Simulation summary

[r2SCAN+rVV10] (010) YF3, top Y atom (originally bonded to 8 F) carrying 2 CH3 (the surface has 2 F fewer), lateral cell area of 1.66 nm²: atomic charge of Y from Bader analysis = 2.33 e, total Bader charge on the ligands = -1.35 e, outward movement of the Y atom = 0.01 Å, bond length from the Y atom to its nearest bonded surface atom = 2.25 Å, remaining surface coordination of the Y atom, ligands excluded = 6
[DFT-r2SCAN] Pb2ZrTiO6 (R3m, #160), Y_{Pb} defect, site 3a, first coordination shell 9 × O, average site–O distance 2.77 Å: Bader charge on Y for defect charge state q = +1 = 2.27 e
[r2SCAN+rVV10] H-covered GaN(0001)-2×2 with N adatoms, neutral Y atom on Ga's site, 1.05 nm² cell: Bader charge of the Y atom (in the top atomic layer (a covered site)) = 2.01 e, Bader charge of the Y atom (in the top atomic layer (a site that bears an adatom)) = 2.08 e, Bader charge of the Y atom (in the third atomic layer) = 2.03 e, Bader charge of the Y atom (in the fifth atomic layer) = 1.99 e
[DFT-r2SCAN] beta-Ga2O3 (C2/m), Y on Ga's site, on the 4i site with 6 O neighbours at a mean 2.00 Å: Bader charge on Y for defect charge state q = 0 = 2.24 e
[DFT-HSE06] Y adatom on a freestanding 2H-MoS2 monolayer (remark: the same atoms are lower as another defect; such sites, shapes and spins missed their lab check): Bader net charge on yttrium in charge state +1 = 1.77 e, overall spin moment when the charge is 0 = 1 μB, shortest Y–S bond length, charge state 0 = 2.42 Å, vertical height of Y above the outermost atomic layer of the monolayer, charge state 0 = 1.44 Å, Bader net charge on yttrium in charge state 0 = 1.73 e, overall spin moment when the charge is -1 = 0.0 μB
[DFT-r2SCAN] HfSiO4 (I41/amd, #141), Y_{Si} defect (remark: this charge state isn't settled): Bader charge on Y for defect charge state q = +3 = 2.15 e, Bader charge on Y for defect charge state q = +2 = 2.17 e, Bader charge on Y for defect charge state q = -1 = 2.15 e
[r2SCAN+rVV10] fluorinated bixbyite Y2O3(111) with 3.1 F/nm², top Y atom (originally bonded to 3 O and 3 F) carrying 3 Cl (the surface has 3 F fewer), lateral cell area of 1.94 nm² (remark: a state may be metastable): atomic charge of Y from Bader analysis = 2.15 e, total Bader charge on the ligands = -2.35 e, outward movement of the Y atom = 0.01 Å, bond length from the Y atom to its nearest bonded surface atom = 2.16 Å, remaining surface coordination of the Y atom, ligands excluded = 3
[r2SCAN+rVV10] As2Se3 (C2/m, #12), Y_{As} defect, at the 4i position with 6 Se nearest neighbours at 2.68 Å on average (remark: this charge state isn't settled): Bader charge on Y for defect charge state q = -2 = 1.87 e
[DFT-r2SCAN] α-AlF3 (R-3c), Y on Al's site: Bader charge on Y for defect charge state q = 0 = 2.42 e
[DFT-r2SCAN] ZnSe, Y_{Zn} defect: Bader charge on Y for defect charge state q = +1 = 1.93 e
[DFT-r2SCAN] tetragonal PbTiO3 (P4mm), Y on Pb's site: Bader charge on Y for defect charge state q = +1 = 2.29 e